Computed values

formula	system	theory	remark	E_vac − E_VBM averaged over both surfaces [eV]	Eea averaged over the two sides [eV]	computed bandgap energy (counting any surface states) [eV]
slab model of the tetragonal HfO₂ (100) surface (P42/nmc, free-standing, 8 cation layers)	indexing cell: 3.6 × 3.6 × 5.2 Å, adsorbates: none	r²SCAN+rVV10	not checked against measurements; the film left that phase as it relaxed, and what it became depends on the search; the k-mesh can miss a band edge	5.95	1.68	4.26